Crystal; Space group; Theory; Density of states N(E) averaged over approximately EF ± 0.4 eV [states/eV per atom]; Spin polarisation near the Fermi level [%]; Maximum spin magnetic moment on a single atom [μB]
Ni1 Pd2; C2/m, #12; DFT-r2SCAN; 0.838; -55.71; 1.147